We ran HSE06 on In6SeS (P2/m) and found that its theoretical band gap is 0.0 eV.